DFT results

fluorite-type CoSi2 by DFT (r2SCAN) → density 5.08 g/cm³, energy above competing phases -78 meV/atom, states at Fermi level 0.32 per eV per atom; vs experiment: density = 4.95 g/cm³ (cubic)